Formula, Case, Method, Remark, Result
clean Mo(110), "tetrakis(dimethylamido)molybdenum adsorbed on a full inhibitor layer of acetic acid (bound by AcOH → C2H3O* + O* + ½ H2; 3.9 per nm²), less one molecule per cell,, 1.54 nm² surface unit cell", transition-state theory on r²SCAN+rVV10, "not checked against measurements; each molecule is taken to wait as the bound ion; the adsorbed precursor is ionized, so this holds only at about one per cell; with estimated vibrations", Arrhenius activation energy of molecular desorption (250 °C) 1.51 eV; log10 of the prefactor of molecular desorption in s⁻¹ (250 °C) 18.6; log10 of the rate constant of molecular desorption in s⁻¹ (150 °C) 0.6; log10 of the rate constant of molecular desorption in s⁻¹ (250 °C) 4.1; log10 of the rate constant of molecular desorption in s⁻¹ (350 °C) 6.4
amorphous InGaZnO4 quenched at 270 K/ps, "In atom (bonded to 5 O; to 6 O without the defect; 2.22 Å from the defect) at an O vacancy (charge +2; the missing O was bonded to 1 In, 1 Ga and 2 Zn; nearest metals In at 2.2 Å, Ga at 2.4 Å, Zn at 2.4 Å, Zn at 2.5 Å and In at 3.6 Å)", LAK on r²SCAN geometries, "such values missed their lab check, which had only other elements; a learned potential made the glass; the sign means little, as η is near 1", quadrupole coupling C_Q of ¹¹⁵In -195 MHz
Cl on O's site in a stack of amorphous HfO2 between Ti3AlC(001) electrodes, "1.9 Å from the electrode's outer plane at interface 1, at a site bonded to 1 Al + 2 Hf, 7.2×10¹³ per cm²", DFT (PBEsol), one site in one model; includes a wider rearrangement of the stack; not checked against measurements, formation energy at the electrode's Fermi level (against Cl2 molecules and O2 molecules) 3.84 eV
pair of neutral Pd and Lu atoms in vacuum, "lowest electronic state found, head-on collision, vs. center-of-mass energy", scalar-relativistic Hartree-Fock, not checked against measurements, distance of closest approach (at 1000 eV) 0.714 Å; distance of closest approach (at 3000 eV) 0.527 Å